Task: estimate the PET-OMAD-S (machine-learned potential) result for chalcopyrite zinc silicon diphosphide (space group I-42d).
Answer: mean lattice thermal conductivity at 300 K 28.79 W/(m K), lattice thermal conductivity across the c axis at 300 K 28.63 W/(m K), lattice thermal conductivity along the c axis at 300 K 29.11 W/(m K) and mean lattice thermal conductivity at 300 K with a single isotope of each element 29.88 W/(m K)

Q: What does r2SCAN give for orthorhombic TaTiCN (space group Pmm2)?
A: The electron-phonon coupling constant λ is 1.130 and the electrons' mean free path at 300 K is 1.615 nm.

Task: estimate the MS1 result for IrPt (space group P4/nmm).
Answer: volume 14.3 Å³ per atom

Task: estimate the r2SCAN result for SrZnGaN (space group P4/nmm) (remark: doubtful).
Answer: density of states within about 0.2 eV of the Fermi level 0.262 states/eV per atom

Task: estimate the LDA result for tetragonal Sc3Ir2Zn (space group P4/mmm) (remark: doubtful).
Answer: density of states within about 0.2 eV of the Fermi level 0.357 states/eV per atom

Q: What does HSE12s give for tetragonal MoRu3Al2 (space group P4/mmm) (in the MoRu3Si2 lattice)?
A: The computed band gap is 0.00 eV.

Q: What does HSE06 give for cubic Pd4AlGa3 (space group Im-3m)?
A: The computed band gap is 0.00 eV.

Q: What does r2SCAN give for Sr2ZnAsBi (space group Cmc21)?
A: The formation energy is -1.01 eV per atom.